DFT results

Formula & Space group & Case & Method & Remark & Formation energy [eV] \\
\hline
ordered Cu₂Sb₀.₅As₀.₅ & P4mm & neutral Sb vacancy (V_Sb), 24-atom cell, chemical potentials of the pure elements & MACE-MPA-0 (machine-learned potential) & - & 1.34 \\
Bi1 Sb3 Te6 & Cm & neutral Te vacancy (V_Te) (site 6 of 6), 30-atom cell, chemical potentials of the pure elements & revPBE+D3 & doubtful: it includes the strain energy of another functional's geometry & 1.87 \\
ordered Zr₀.₇₅Ti₀.₂₅C & Pm3̄m & neutral Ti vacancy (V_Ti), 32-atom cell, chemical potentials of the pure elements & DFT-LDA & - & 8.56 \\
alumotantite (AlTaO₄) & - & neutral O vacancy (V_O) (next to 2 Al and 1 Ta), 48-atom cell, chemical potentials of the pure elements & SevenNet-0 (machine-learned potential) & - & 5.10 \\